Computed values

1. 3C-AlGaN2 (thickness 20 µm, doping 1.4e16 cm⁻³): GGA-PBEsol formation energy with respect to the binary compounds 16.0 meV atom⁻¹